Computed values

Br at the coincidence interface of Cu(111) with β-Si3N4(0001), substituting on the most compressed Cu site, one solute atom per 0.50 nm², matched at 9:1 surface cells, rotated by 0°, Si3N4 strained by -0.3% and -0.3%
functional: r2SCAN
remark: not checked against measurements; an idealized interface, with no sites tried inside the Si3N4
segregation energy relative to a substitutional site in bulk Cu (negative = favorable segregation): -0.03 eV

fcc Cu Σ7 (321)[-111] symmetrical tilt boundary containing W, area per solute atom of 0.96 nm²
functional: PBEsol
remark: the same calculation in r2SCAN missed its lab check
segregation energy at the most stable site, relative to a substitutional site in bulk Cu (negative = favorable segregation): -0.54 eV